First-principles data

SiO2 in the amorphous state, one triplet O2 molecule, site of lowest insertion energy in one supercell, nearest atom of the unperturbed glass 3.18 Å from its center, tightest contact O–O 3.11 Å
functional: rev-vdW-DF2 on r²SCAN+rVV10 geometries
remark: not checked against measurements; a learned potential made the glass; the search can miss sites where the gas takes an electron or reacts
dissolution energy (referenced to the free gas, negative if favorable): -0.28 eV

an extra Sb atom in amorphous Si3N4, charge +3, Fermi level at mid-gap, mean over cells' lowest sites
functional: HSE06 on r²SCAN geometries
remark: not checked against measurements; a learned potential made the glass; the guest binds to a flaw of the glass in some cells
dissolution energy with respect to a free Sb atom: 2.13 eV

Al_i in amorphous SiO2, charge state +1, EF at midgap, averaged over the lowest-energy site of each cell
functional: HSE06 on r²SCAN geometries
remark: not checked against measurements; a learned potential made the glass
dissolution energy with respect to a free Al atom: -3.02 eV

interstitial Cu solute atom in hydrogen-containing amorphous silicon nitride (SiN:H, 20% H), q = 0, average of the lowest-energy sites of the cells
functional: HSE06 on r²SCAN geometries
remark: not checked against measurements; the glass is a bond-switching model; the glass settled further in some cells; the guest binds to a flaw of the glass in some cells
dissolution energy with respect to a free Cu atom: -1.00 eV